two-step (AB) thermal ALD of W on single-crystal W(110), A = W(CH$_{3}$)$_{6}$, B = O$_{2}$, doses: 10 Pa for 2 s then 100 Pa for 10 s, with 5 s purges
functional: a mean-field microkinetic model on rev-vdW-DF2 (worse than guessing on published processes)
remark: this model missed its lab check; the growth of metal is probably false, as such processes give oxides; the model has no sink for the precursor's carbon, so any that stays limits growth; no sign that the precursor is stable; saturation is unsure, as dense layers rebuild the surface; rests on which adsorbates are assumed to crowd each other; the precursor may go on decomposing, so the real window may end far lower; the film may be impure
atomic layer deposition window, upper temperature (scanned 50–400 °C): 400 °C

thermal ALD of Ru on Ru(10-15) using Ru(p-cymene)(CHD) and O$_{3}$, doses: 10 Pa for 2 s then 100 Pa for 10 s, with 5 s purges, chd: 1,3-cyclohexadiene, cymene: p-cymene
functional: a mean-field microkinetic model on r2SCAN+rVV10//rev-vdW-DF2 (worse than guessing on published processes)
remark: this model missed its lab check; every site acts as a step edge in the model; the precursor already loosens a ligand as it lands; the model has no sink for the precursor's carbon, so any that stays limits growth; no sign that the precursor is stable; saturation is unsure, as dense layers rebuild the surface
atomic layer deposition window, upper temperature (scanned 50–400 °C): 400 °C

thermal ALD of TiN on N/Ti-terminated TiN(100) from Ti(C6H6)2, then (CH3)3CNH2, doses: 10 Pa for 2 s then 100 Pa for 10 s, with 5 s purges
functional: a mean-field microkinetic model on rev-vdW-DF2 (worse than guessing on published processes)
remark: this model missed its lab check; the model lacks some of a nitride's states, so a lack of growth may be false; growth from the precursor alone may be false; the model has no sink for the precursor's carbon, so any that stays limits growth; no sign that the precursor is stable; the precursor may go on decomposing, so the real window may end far lower; the film may be impure
atomic layer deposition window, upper temperature (scanned 50–400 °C): 400 °C

Co(0001) surface under thermal ALD of Co with Co(CH$_{2}$CHCH$_{2}$)(CO)$_{3}$, O$_{2}$ and CH$_{3}$OH supplied in turn, doses: 10 Pa for 2 s then 100 Pa for 10 s then 100 Pa for 10 s, with 5 s purges
functional: a mean-field microkinetic model on RPBE//rev-vdW-DF2 (worse than guessing on published processes)
remark: this model missed its lab check; the model has no sink for the precursor's carbon, so any that stays limits growth; no sign that the precursor is stable; saturation is unsure, as dense layers rebuild the surface
atomic layer deposition window, upper temperature (scanned 50–400 °C): 400 °C

thermal ALD of Rh on Rh(100) from Rh(MeCp)(chd), then H2, doses: 10 Pa for 2 s then 100 Pa for 10 s, with 5 s purges, chd: 1,3-cyclohexadiene
functional: a mean-field microkinetic model on r2SCAN+rVV10//rev-vdW-DF2 (worse than guessing on published processes)
remark: this model missed its lab check; the model has no sink for the precursor's carbon, so any that stays limits growth; no sign that the precursor is stable; the window has gaps
atomic layer deposition window, upper temperature (scanned 50–400 °C): 400 °C

thermal atomic layer deposition of nickel on Ni(111) from Ni(dmap)2 and H$_{2}$, dosed in that order, doses: 10 Pa for 2 s then 100 Pa for 10 s, with 5 s purges, dmap: 1-dimethylamino-2-propoxide
functional: a mean-field microkinetic model on optB88-vdW//rev-vdW-DF2 (worse than guessing on published processes)
remark: this model missed its lab check; the model has no sink for the precursor's carbon, so any that stays limits growth; no sign that the precursor is stable
atomic layer deposition window, upper temperature (scanned 50–400 °C): 325 °C

thermal ALD of Mo on Mo(111) from Mo(N(CH3)2)4, then O3, doses: 10 Pa for 2 s then 100 Pa for 10 s, with 5 s purges
functional: a mean-field microkinetic model on optB88-vdW//rev-vdW-DF2 (worse than guessing on published processes)
remark: this model missed its lab check; the growth of metal is probably false, as such processes give oxides; the model has no sink for the precursor's carbon, so any that stays limits growth; no sign that the precursor is stable; saturation is unsure, as dense layers rebuild the surface
atomic layer deposition window, upper temperature (scanned 50–400 °C): 400 °C